Computed values

Task: estimate the DFT-r2SCAN result for La2InAlO6 [P21/c].
Answer: strongest infrared line wavenumber 430 cm⁻¹, intensity of the strongest IR band 995 km/mol, IR intensity summed over all modes 8875 km/mol and highest polar LO phonon frequency 671 cm⁻¹